Calculated properties

Mn2Pt3 (space group I4/mmm, #139) by WC (remark: not the ground state) => computed electronic band gap 0.0 eV